DFT results

PBEsol run on orthorhombic BaFe3O4 (Cmmm, no. 65) (remark: doubtful) finished: magnetic moment = 1.01 μB per atom